{"formula": "cubic lanthanum lutetium gallium garnet (100) surface", "sg": "Ia-3d, no. 230", "xc": "DFT (r2SCAN)", "remark": "may be polar", "surface energy per unit area [J/m2]": 1.8}
{"formula": "monoclinic Na3LiGa4Se6 (sodium lithium gallium selenide)", "sg": "C2/m, no. 12", "case": "(11-1) face", "xc": "r2SCAN+rVV10", "surface energy per unit area [J/m2]": 0.5}
{"formula": "hcp Hf", "sg": "P63/mmc", "case": "(11-23) surface", "xc": "r2SCAN+rVV10", "surface energy per unit area [J/m2]": 2.4}
{"formula": "Co13Ni2", "sg": "P-1", "case": "(010) surface", "xc": "DFT (r2SCAN)", "surface energy per unit area [J/m2]": 2.6}
{"formula": "tetragonal Sc2CoGa8 intermetallic", "sg": "P4/mmm, no. 123", "case": "(101) face, treated as non-magnetic", "xc": "DFT (r2SCAN)", "surface energy per unit area [J/m2]": 1.2}
{"formula": "monoclinic BiInS2 (bismuth indium sulfide)", "sg": "P2_1/m, no. 11", "case": "(11-1) face", "xc": "r2SCAN+rVV10", "surface energy per unit area [J/m2]": 0.3}
{"formula": "orthorhombic NiGeSb (100) surface", "sg": "Pbca, no. 61", "case": "treated as non-magnetic", "xc": "DFT (r2SCAN)", "surface energy per unit area [J/m2]": 1.0}
{"formula": "half-Heusler PrPtBi (100) surface", "xc": "r2SCAN+rVV10", "surface energy per unit area [J/m2]": 1.2}